Compound; Space group; System; Method; Remark; Result
α-quartz silicon(IV) oxide; -; Sn replacing Si; HSE06 hybrid DFT; this charge state isn't settled; "nearest-neighbour distance d_NN of Sn (neighbour: O), charge 0 1.89 Å; displacement of Sn from the lattice site in charge state 0 0.11 Å; nearest-neighbour distance d_NN of Sn (neighbour: O), charge -2 2.05 Å; displacement of Sn from the lattice site in charge state -2 0.58 Å"
tetragonal barium metatitanate; P4mm; Sn replacing Ti; HSE06 hybrid DFT; "the perfect host is probably unstable at 0 K; this charge state isn't settled"; "nearest-neighbour distance d_NN of Sn (neighbour: O), charge +1 2.03 Å; displacement of Sn from the lattice site in charge state +1 0.11 Å; nearest-neighbour distance d_NN of Sn (neighbour: O), charge 0 2.04 Å; displacement of Sn from the lattice site in charge state 0 0.11 Å"
bixbyite diindium trioxide; Ia-3; Sn replacing In, substitutional site 8a, coordination number 6 with O ligands, mean bond length at the site 2.18 Å; HSE06 hybrid DFT; -; "nearest-neighbour distance d_NN of Sn (neighbour: O), charge +1 2.09 Å; displacement of Sn from the lattice site in charge state +1 0.00 Å"
trigonal lithium metaniobate; -; Sn replacing Nb; DD-RSH-CAM; -; "nearest-neighbour distance d_NN of Sn (neighbour: O), charge -2 1.99 Å; displacement of Sn from the lattice site in charge state -2 0.09 Å"
cubic SrTiO3; Pm-3m; Sn on Ti's site; DD-RSH-CAM; this charge state isn't settled; "nearest-neighbour distance d_NN of Sn (neighbour: O), charge +2 1.93 Å; displacement of Sn from the lattice site in charge state +2 0.21 Å; nearest-neighbour distance d_NN of Sn (neighbour: O), charge 0 2.02 Å; displacement of Sn from the lattice site in charge state 0 0.00 Å"
quartz-type germanium(IV) oxide; -; Sn replacing Ge; r2SCAN meta-GGA; -; "nearest-neighbour distance d_NN of Sn (neighbour: O), charge +1 1.90 Å; displacement of Sn from the lattice site in charge state +1 0.35 Å; nearest-neighbour distance d_NN of Sn (neighbour: O), charge 0 1.94 Å; displacement of Sn from the lattice site in charge state 0 0.07 Å"